compound & case & functional & average bond length l$_{av}$ of N [Å] \\
\hline
tetragonal (P42/nmc) Hf0.5Zr0.5O2 with N on 3.12% of the anion sites and compensating vacancies on 1.56% of the O sites & clamped to the polar phase's (001) plane at 0% biaxial strain, in its own lowest orientation, one quasi-random Hf16Zr16O61N2 cell & r2SCAN+rVV10 & 2.161 \\